{"formula": "bare wurtzite ZnO(10-10)", "case": "ordered monolayer of the alcohol C18H38O (R-OH → RO* + H*, R = octadecyl, H* on a surface anion), 4.47 molecules per nm², 3 per cell", "xc": "r2SCAN+rVV10 on rev-vdW-DF2 geometries", "remark": "this kind of calculation missed its lab check; such changes were mostly too negative; protons moved, so the layer isn't quite the equation's product", "work function change upon coating (vacuum level shift, no band bending) [eV]": -0.93}
{"formula": "monoclinic HfO2", "sg": "P21/c", "case": "N on O's site next to N on O's site, on the O site with 4 Hf neighbours at a mean 2.20 Å and the O site with 4 Hf neighbours at a mean 2.20 Å, net spin 0 μB at charge 0 and 1 μB at charge -1, in a metastable form at charge 0", "xc": "HISS", "remark": "one charge is never the lowest (negative U); a lower electronic state was found; the carrier changes its orbital on the way; the host also self-traps holes; such barriers missed their lab check, and real ones can be far lower", "hole capture barrier E_b (classical, CCD, initial charge state q = -1) [eV]": 0.16, "Marcus barrier for hole capture in charge state -1 [eV]": 0.01}
{"formula": "α-cristobalite SiO2(101) surface with 4.9 single silanol groups per nm²", "case": "gain peak (mostly the bend of OH bonded to Hf and Si) in the infrared difference spectrum (after less before, reacting groups only, field normal to the surface, 20 cm-1 line width) of the step O-HfBr3* + H → O-HfBr2* + HBr (earlier: HfBr4 binds at O-H and loses Br as HBr), 1.6 nm² supercell", "xc": "r2SCAN+rVV10", "remark": "such values missed their lab check in r2SCAN+rVV10; the product may have lower forms", "wave number (harmonic) [cm^-1]": 1112}
{"formula": "insertion YCl3(g) + SiCl2(g) → Y(SiCl3)Cl2(g)", "xc": "ωB97M-V//ωB97X-D3(BJ)", "remark": "this method missed its lab check on transition metals' reaction enthalpies; a species has a lower isomer; the bond is only partly broken in the product", "heat of reaction ΔH at 298 K [kJ mol⁻¹]": -76.5, "reaction free energy ΔG at 100 °C and 1 bar [kJ mol⁻¹]": -15.6, "reaction free energy ΔG at 200 °C and 1 bar [kJ mol⁻¹]": 1.5, "reaction free energy ΔG at 300 °C and 1 bar [kJ mol⁻¹]": 18.5, "reaction free energy ΔG at 400 °C and 1 bar [kJ mol⁻¹]": 35.5}
{"formula": "the reaction W(CH3)6* → W(CH3)5* + CH3* on Si-terminated tetragonal WSi2(112) precovered with 7.2 H per nm²", "case": "1.24 nm² cell", "xc": "harmonic transition-state theory on rev-vdW-DF2", "remark": "this method missed its lab check on clean surfaces' barriers; may be too fast, as any rise to the separated fragments isn't counted", "log10 k_f(200 °C) in s⁻¹": 4.8, "log10 k_f(300 °C) in s⁻¹": 6.3, "log10 k_f(400 °C) in s⁻¹": 7.4}
{"formula": "4H-SiC", "case": "vanadium replacing silicon, 4H polytype, charge -1, spin 1, on the quasi-cubic site of Si, about C3v symmetry, nucleus: C with 4 Si at 1.90 to 1.91 Å, 3.06 Å from the atom with the most spin", "xc": "DD-PBE0 on HSE06 geometries", "¹³C isotropic hyperfine parameter a_iso [MHz]": -0.65, "¹³C anisotropic hyperfine parameter b (A∥ = a + 2b) [MHz]": 0.66, "spin density integrated over the atom's Voronoi cell [electrons]": -0.002}
{"formula": "wurtzite AlN", "sg": "P63mc", "case": "Y on Al's site next to Zr on Al's site, in its lowest form at each charge", "xc": "r2SCAN", "remark": "not checked against measurements", "relaxation volume ΔV_rel of the 0 charge state [Å3]": 22.1, "strain derivative of the formation energy in charge state 0 under tensile biaxial strain in the (001) plane [meV/%]": -592, "rate of change of the formation energy with uniaxial-stress tensile strain along [100], q = 0, lowest value over orientations [meV/%]": -230, "dE_f/dε for uniaxial stress ∥ [100] (ε > 0 in tension, q = 0, max. over orientations) [meV/%]": -202}
{"formula": "GaN(10-10) surface with one OH on every surface Ga atom and one H on every surface N atom", "case": "etch step *NH + HF(g) → F (on 1 Ga) + *NH-H (HF splitting its H-F bond), 0.99 nm² supercell", "xc": "r2SCAN+rVV10", "N-H distance at the transition state (a bond that the reaction forms) [Å]": 1.18, "scissile F–H bond length in the transition structure [Å]": 1.24, "ν_imag(TS) (lower bound) [cm^-1]": 354}
{"formula": "gas-phase abstraction Ru(CH2CHCH2)2(cod) + OH → Ru(cyclo[CH2CH2CHCHCH2CHCHCH])(CH2CHCH2)2 + H2O", "case": "cod: 1,5-cyclooctadiene", "xc": "transition-state theory with Eckart tunneling on PBE0-D3(BJ)//ωB97X-D3(BJ)", "remark": "not checked against measurements; overstated, as the saddle lies below the reactants", "decadic logarithm of the reaction rate constant in cm³ per molecule per second at 100 °C in the high-pressure limit": -10.2, "decadic logarithm of the reaction rate constant in cm³ per molecule per second at 200 °C in the high-pressure limit": -10.7, "decadic logarithm of the reaction rate constant in cm³ per molecule per second at 300 °C in the high-pressure limit": -11.0, "decadic logarithm of the reaction rate constant in cm³ per molecule per second at 400 °C in the high-pressure limit": -11.2}
{"formula": "gaseous Fe(C4H6)(CO)2", "case": "name: (butadiene)dicarbonyliron", "xc": "binary-encounter-Bethe (BEB) theory on G0W0 levels//ωB97X-D3(BJ)", "remark": "not checked against measurements; a ground state's spin is unsure", "total electron-impact ionization cross section at 8 eV [Å²]": 0.0786, "total electron-impact ionization cross section at 10 eV [Å²]": 0.701, "total electron-impact ionization cross section at 12 eV [Å²]": 1.54, "total electron-impact ionization cross section at 15 eV [Å²]": 3.17, "total electron-impact ionization cross section at 20 eV [Å²]": 7.03, "total electron-impact ionization cross section at 30 eV [Å²]": 13.3}
{"formula": "amorphous InGaZnO4 (cooled at 3 K/ps)", "case": "O atom (bonded to 2 In and 1 Zn; 2.71 Å from the defect) at an O vacancy holding one H (charge -1; as H on metal; the missing O was bonded to 2 Ga and 2 Zn; nearest metals Ga at 1.6 Å, Zn at 1.7 Å, Zn at 2.0 Å, Ga at 2.5 Å and Zn at 3.4 Å)", "xc": "r2SCAN", "remark": "such values missed their lab check; a learned potential made the glass; it may ionize in a larger cell; metals trap two of the electrons, and in HSE06 such forms are almost never as stable as charge +1; the sign means little, as η is near 1", "¹⁷O quadrupolar coupling constant C_Q [MHz]": 4.70, "η_Q": 0.92}
{"formula": "amorphous mixed oxide of indium, gallium and zinc in the atomic proportions 3:2:1", "case": "In atom (bonded to 5 O; 3.56 Å from the defect) at interstitial H (charge -1; as a hydroxyl; nearest metals Ga at 2.4 Å, In at 2.5 Å, In at 2.8 Å, In at 3.0 Å and In at 3.6 Å)", "xc": "LAK on r2SCAN geometries", "remark": "such values missed their lab check, which had only other elements; a learned potential made the glass; it may ionize in a larger cell; metals trap two of the electrons, and in HSE06 such forms are almost never as stable as charge +1", "¹¹⁵In nuclear quadrupole coupling constant (C_Q) [MHz]": -211}
{"formula": "Mn transport along the coincidence interface of Cu(111) with TaN(0001) of WC type, N-terminated", "case": "surface cell ratio 4:3, misorientation 30°, ε1 = -0.6% and ε2 = -0.6% in TaN", "xc": "RPBE", "remark": "the same calculation in r2SCAN missed its lab check; an idealized interface", "energy of the segregated solute minus that at its most stable site in bulk Cu [eV]": -0.85}
{"formula": "short-circuited CoSi2(001)/Hf0.5Zr0.5O2(001)/CoSi2(001) capacitor with a ferroelectric Pca2_1 film and Si-terminated electrodes", "case": "8 cation planes thick, ordered alloy, fluorite-type CoSi2 strained to fit the film, abrupt single-domain model, polarization counted from cubic fluorite, with 1/2 O added and 1/2 H added for each outermost cation at its top interface, polarized toward the top interface, at the interface that the polarization points away from", "xc": "r2SCAN+rVV10", "remark": "not checked against measurements; the electrode is strained by up to 5.1%; an electrode reconstructed", "interfacial separation (outermost film cations to first electrode plane) [Å]": 2.80, "first-layer buckling of the electrode [Å]": 0.12, "net Bader charge on the half of the electrode adjacent to the interface [e/nm²]": 3.85, "average Bader charge of the film's outermost O atoms [e]": -1.50, "z(outermost O) − z(outermost cations) in the film (z pointing outward) [Å]": 1.18}
{"formula": "MoSi2", "sg": "I4/mmm", "case": "cleavage through a sheet of Ti on Mo sites in the (001) plane, C11b structure, 2.44 Ti per nm² or 1 per 4 primitive cells of the plane, neutral cell, cut between atomic planes 1.33 Å apart, with Si outermost on both sides", "xc": "r2SCAN", "rigid-body separation energy E_sep at a crack opening of 2.2 Å [J/m²]": 4.483, "rigid separation energy in the large-separation limit [J/m²]": 4.844}
{"formula": "β-Si3N4(0001) covered with NH2 (6.0 nm⁻²) and NH (6.0 nm⁻²)", "case": "band of the twist of SiH2 bonded to I and N (mixed with the bend of NH bonded to two Si; one mode per cell) at the reacting site after the step N-H* + SiH2I2 → N-SiH2I* + HI, 1.5 nm² supercell", "xc": "rev-vdW-DF2", "remark": "such values missed their lab check in r2SCAN+rVV10; the product may have lower forms", "wave number (harmonic) [cm^-1]": 791}
{"formula": "SiH2Cl2 adsorbed on Si-terminated PtSi(011) (axes b < a < c) precovered with 4.4 PF3 per nm²", "case": "1.58 nm² cell", "xc": "r2SCAN+rVV10//rev-vdW-DF2", "remark": "the same calculation in rev-vdW-DF2 missed its lab check on clean surfaces; the layer has a lower arrangement that the search missed; the search may have missed a lower arrangement of the layer", "adsorption energy, with more negative values meaning stronger binding [eV]": -0.29, "coverage-induced change in adsorption energy from the clean surface (positive if weaker) [eV]": 0.12}
{"formula": "amorphous mixed oxide of indium, gallium and zinc in the atomic proportions 2:3:1", "case": "O atom (bonded to 3 Ga; 3.06 Å from the defect) at an O vacancy (charge 0; the missing O was bonded to 2 In and 2 Ga; nearest metals Ga at 1.6 Å, In at 2.0 Å, In at 2.2 Å, Ga at 2.2 Å and Zn at 3.5 Å)", "xc": "LAK on r2SCAN geometries", "remark": "such values missed their lab check; a learned potential made the glass", "¹⁷O quadrupolar coupling constant C_Q [MHz]": 5.83}
{"formula": "MgCl2 (10-14) surface", "case": "ligand transfer Cl* + Hacnac → acnac* + HCl (acnac = 4-iminopent-2-en-2-olate), which hands acnac to a top Mg atom (originally bonded to 5 Cl), surface unit cell of 1.56 nm²", "xc": "r2SCAN+rVV10", "O-Mg separation at the saddle point (bond formed in the reaction) [Å]": 1.94, "H-Cl separation at the saddle point (bond formed in the reaction) [Å]": 1.30, "H-N separation at the saddle point (bond broken in the reaction) [Å]": 2.10, "Cl–Mg distance at the saddle point, shorter of two bonds broken by the reaction [Å]": 2.74, "Cl-Mg interatomic distance at the saddle point, longer of two bonds the reaction breaks [Å]": 3.15, "lower bound on ν‡, the imaginary frequency at the saddle point [cm^-1]": 308}
{"formula": "diamond (C)", "case": "substitutional sulfur (SC), spin magnetic moments of 0 and 1 μB in charge states +2 and +1, respectively", "xc": "DD-r2SCAN", "remark": "such values missed their lab check", "energy released on relaxing charge state +2 from the equilibrium geometry of charge state +1 to its own [eV]": 0.54, "electron–phonon coupling strength (Huang–Rhys factor) in charge state +2, from the geometry of charge state +1": 7.3, "effective phonon frequency ħΩ for charge state +2 in the +2/+1 configuration coordinate diagram [meV]": 74, "energy released on relaxing charge state +1 from the equilibrium geometry of charge state +2 to its own [eV]": 0.43, "electron–phonon coupling strength (Huang–Rhys factor) in charge state +1, from the geometry of charge state +2": 6.6, "effective phonon frequency ħΩ for charge state +1 in the +2/+1 configuration coordinate diagram [meV]": 65}
{"formula": "clean Cu2O(111)", "case": "Si atom (in C8H21N2Si; bonded to H and 2 N, and to O of the surface) of reacted SiH2(NHtBu)2 (split into C8H21N2Si (on Cu and O) and OH (with O from the slab, with no bond to the surface)), adsorbed at an areal density of 0.81/nm²", "xc": "r2SCAN+rVV10", "remark": "another termination may be more stable; the surface is metastable, as it has a lower form; includes a rearrangement of the slab; other products may be lower", "Si-H bond distance [Å]": 1.47, "min. Si-N bond distance [Å]": 1.70, "maximum bond distance r_max(Si–N) [Å]": 1.81, "adsorbate–substrate bond distance d(Si–O) [Å]": 1.63, "height relative to the topmost heavy atom of the surface before adsorption [Å]": 2.4}
{"formula": "amorphous mixed oxide of indium, gallium and zinc in the atomic proportions 1:4:1", "case": "Ga atom (bonded to 5 O; 3.96 Å from the defect) at an O vacancy (charge +2; the missing O was bonded to 3 Ga; nearest metals Ga at 1.6 Å, Ga at 2.3 Å, Ga at 3.0 Å, Ga at 3.2 Å and Ga at 3.3 Å)", "xc": "r2SCAN", "remark": "such values missed their lab check; a learned potential made the glass; includes a lasting rearrangement of the glass", "nuclear quadrupole coupling constant C_Q of ⁷¹Ga [MHz]": -21.9, "η_Q": 0.50}
{"formula": "adsorbed CH3C(O)2CHC(CH3)O on Rh(100)", "xc": "rev-vdW-DF2", "Bader net charge Q_ads [e]": -1.21, "work function change upon adsorption at one adsorbate per 1.16 nm² [eV]": -0.64, "maximum harmonic vibrational wavenumber of the adsorbate [cm^-1]": 3038}
{"formula": "S-site-doped 2H-MoS2 (P63/mmc) with an atomic ratio Br/(S + Br) of 1.56% (5.8×10²⁰ cm⁻³)", "case": "bulk layered crystal, periodic neutral dopants, undoped r2SCAN+rVV10 lattice, site symmetry m, no SOC", "xc": "r2SCAN on r2SCAN+rVV10 geometries", "remark": "not checked against measurements; another form is close in energy, and other methods may prefer it; other states lie between the host-like edges", "calculated Δ(E_C − E_V) on doping for the host-like band edges [eV]": -0.013}
{"formula": "bare Si(111), with adatoms and rest atoms (2×2)", "case": "C atom (in CH3AlCl; bonded to 3 H and Al) of reacted AlMe2Cl (split into CH3AlCl (on Si) and CH3 (on Si)), coverage 0.65 per nm²", "xc": "r2SCAN ΔSCF on r2SCAN+rVV10 geometries", "remark": "its lab check passed, but had no case like this; the real surface's full reconstruction is left out; other products may be lower", "C 1s core-level binding energy (CLBE, from the surface's pre-adsorption vacuum level, aligned to one measured peak) [eV]": 288.51}
{"formula": "reaction Ru(Me-amd)2(CO)2* → Ru(Me-amd)2(CO)* + CO* on Al-terminated RuAl(100) precovered with 22.3 Ru per nm²", "case": "1.61 nm² cell, Me-amd: N,N'-dimethylacetamidinate", "xc": "harmonic transition-state theory on optB88-vdW//rev-vdW-DF2", "remark": "the same calculation in rev-vdW-DF2 missed its lab check on clean surfaces' barriers; the program warned about an electronic state; the search may have missed a lower arrangement of the layer; may be too fast, as any rise to the separated fragments isn't counted", "log₁₀ of the surface reaction probability per collision from the gas phase at 300 °C": 0.0}
{"formula": "amorphous In-Zn oxide (In:Zn = 1:1)", "case": "O atom (bonded to 2 In and 2 Zn; 2.86 Å from the defect) at interstitial H (charge -1; as H on metal; nearest metals In at 1.8 Å, Zn at 2.6 Å, In at 3.1 Å, Zn at 3.1 Å and Zn at 3.1 Å)", "xc": "r2SCAN", "remark": "such values missed their lab check; a learned potential made the glass; usually not the lowest form at this charge", "¹⁷O quadrupolar coupling constant C_Q [MHz]": -2.74, "η_Q": 0.20}
{"formula": "indium zinc oxide (amorphous, 1 In per 5 Zn)", "case": "Zn atom (bonded to 3 O and 1 H; to 4 O without the defect; 1.67 Å from the defect) at an O vacancy with one H 2.3 Å away (charge -1; as H on metal; the missing O was bonded to 1 In and 4 Zn; the metals nearest to the vacant site are Zn at 1.5 Å, Zn at 1.7 Å, Zn at 2.0 Å, Zn at 2.4 Å and In at 2.4 Å)", "xc": "r2SCAN", "remark": "such values missed their lab check; a learned potential made the glass; it may ionize in a larger cell; metals trap two of the electrons, and in HSE06 such forms are almost never as stable as charge +1", "⁶⁷Zn NQCC (C_Q) [MHz]": 20.1, "η_Q": 0.78}
{"formula": "a single Pd adatom at an A step (with a square microfacet) of Au(111)", "xc": "transition-state theory on r2SCAN+rVV10", "remark": "this method missed its lab check on barriers", "downhill hop rate across the step edge, per path, 25 °C [s⁻¹]": 270, "downhill hop rate across the step edge, per path, 100 °C [s⁻¹]": 27000, "downhill hop rate across the step edge, per path, 250 °C [s⁻¹]": 5e+06, "downhill hop rate across the step edge, per path, 400 °C [s⁻¹]": 9.1e+07}
{"formula": "bare Al(111)", "case": "C atom (in C6H5CoO; bonded to O and Co) of the adsorbed product of the step CoCp(CO)2 → Co(C5H5)(CO)* + CO*, coverage 0.91 per nm²", "xc": "r2SCAN on r2SCAN+rVV10 geometries", "remark": "the product may have lower forms", "ground-state Bader charge of C [e]": 0.75, "Bader atomic charge q(C) in the core-hole final state, hole charge counted [e]": 0.04, "gain in QTAIM electron population of the adsorbate due to the core hole (exaggerates the charge transfer)": 0.86}
{"formula": "single W adatom at a triangular-microfacet step edge (B step) on the (0001) face of Re", "xc": "transition-state theory on RPBE with r2SCAN+rVV10's prefactor", "remark": "the same calculation in r2SCAN+rVV10 missed its lab check on barriers", "downhill hop rate across the step edge, per path, 25 °C [s⁻¹]": 7.6e-14, "downhill hop rate across the step edge, per path, 100 °C [s⁻¹]": 1.1e-08, "downhill hop rate across the step edge, per path, 250 °C [s⁻¹]": 0.0076, "downhill hop rate across the step edge, per path, 400 °C [s⁻¹]": 14}
{"formula": "SiH4 adsorbed on Si-terminated CoSi2(111) precovered with 2.7 (Cp) per nm²", "case": "1.49 nm² cell", "xc": "optB88-vdW//rev-vdW-DF2", "remark": "the same calculation in rev-vdW-DF2 missed its lab check on clean surfaces; the search may have missed a lower arrangement of the layer", "adsorption energy, with more negative values meaning stronger binding [eV]": -0.32}